rhombohedral Ga2Al3P2Sb3 (space group R3m, no. 160) was studied in r²SCAN, where its volume equals 25 Å³ per atom.
HfSc2Ru3 (space group P4/mmm) was studied in GGA-PBEsol (remark: without LO-TO splitting), where its highest zone-center phonon frequency equals 308 cm⁻¹.
rhombohedral Sn2Ge2STe3 (space group R3m, no. 160) (+1.5% biaxial strain parallel to (0001)) was studied in r²SCAN, where its volume equals 29 Å³ per atom.
Within r²SCAN, hexagonal SrCu2Ga3 (space group P6/mmm, no. 191) is found to have a density of states within about 0.2 eV of the Fermi level of 0.268 states/eV per atom, a Drude plasma energy (mean over directions) of 6.097 eV, a Drude plasma energy (in the basal plane) of 6.103 eV, a Drude plasma energy (along c) of 6.084 eV, a resistivity times mean free path, ρλ (mean over directions) of 13.33 10⁻¹⁶ Ω m² and a resistivity times mean free path, ρλ (in the basal plane) of 13.22 10⁻¹⁶ Ω m².
Within SevenNet-0 (machine-learned potential), tetragonal BaPtSn2Si (space group I4mm, no. 107) is found to have a volume of 25 Å³ per atom.
trigonal SnGeSiO6 (space group P312, no. 149) was studied in r2SCAN+D3(BJ)-ATM, where its formation energy equals -2.2 eV per atom.
hexagonal BaSrMg4Ag6 (space group P6/mmm, no. 191) was studied in HSE, where its bulk modulus equals 43 GPa.
monoclinic Cs2SrPb2Se4 (space group C2/m, no. 12) was studied in LDA, where its volume equals 34 Å³ per atom.
Within r2SCAN+SOC, rhombohedral InSn2Sb (space group R3m, no. 160) is found to have a density of states within about 0.2 eV of the Fermi level of 0.506 states/eV per atom and a mean Fermi velocity of 9.078 10⁵ m/s.
monoclinic SrCaNBr (space group P2/m, no. 10) was studied in LDA, where its static dielectric constant equals 17.
Within vdW-DF, AgInS2 (space group P-4m2) is found to have a calculated smallest direct gap of 0.242 eV. Experimentally, AgInS2 (chalcopyrite, I-42d) has a band gap of 1.9 eV (298 K, low-temperature form).
Within OFR2, orthorhombic TiIr2 (space group Cmmm, no. 65) (remark: doubtful: it includes the strain energy of another functional's geometry) is found to have a formation energy of -0.8 eV per atom.
Within r2SCAN+D3(BJ), monoclinic TeS2 (space group C2, no. 5) (+4.5% shear, axes [001] and [010]) (remark: doubtful: it relaxed to a cell whose proportions differ from the given one's by over 8%) is found to have a lowest optical phonon at the zone centre (negative if imaginary) of 126.6 cm⁻¹.
Within GGA-PBEsol, tetragonal FeCoNi (space group I4mm, no. 107) is found to have an elastic constant C12 of 117.2 GPa, an elastic constant C13 of 164.1 GPa, an elastic constant C33 of 298.6 GPa, an elastic constant C44 of 122.8 GPa, a largest spin moment on one atom of 2.538 μB and a Poisson's ratio (Hill average) of 0.330. Measurements on FeCoNi (Fm-3m) find a Poisson's ratio of 0.35 (polycrystal).
Within HISS, tetragonal PbSiP2 (space group I-42d, no. 122) is found to have a calculated band gap of 0.3 eV.
Within HSE, orthorhombic IrBiS (space group Pca21, no. 29) (fixed IrSbS cell) is found to have a calculated band gap of 1.2 eV.